Simulation summary

Formula	Symmetry	Theory	Plasma frequency [eV]	Rms Fermi velocity [×10⁵ m/s]	Resistivity times mean free path [×10⁻¹⁶ Ω m²]	Lowest plasma frequency [eV]	Highest plasma frequency [eV]	Resistivity times mean free path along best axis [×10⁻¹⁶ Ω m²]
Zr<sub>4</sub>InAl	C2/m, #12	r²SCAN	3.52	4.37	18.7	2.51	4.49	12.2
vanadium arsenide (VAs)	I4<sub>1</sub>md, #109	r²SCAN	1.34	2.67	84.7	0.78	1.55	66.2
Pt<sub>2</sub>Au<sub>7</sub>	P-62m, #189	r²SCAN	6.42	8.69	10.7	6.03	7.14	8.21
MgAu<sub>4</sub>Zn<sub>5</sub>	C2/m, #12	r²SCAN	7.53	12.1	11.0	7.12	8.27	9.39